Calculations on interstitial N at the Σ9 (114)[1-10] symmetric tilt grain boundary in bcc Mo (one N atom per 0.21 nm² of boundary, pulled along its normal at 0 K with the lateral lattice held, 36-site bicrystal 4.5 Å across at its narrowest with boundaries 14 Å apart, strain counted from the clean bicrystal's length, tension positive) with r2SCAN meta-GGA (remark: not fully relaxed) yield a stress along the loading direction at 13.5% strain of 19.0 GPa and a stress along the loading direction at 15% strain of 19.8 GPa.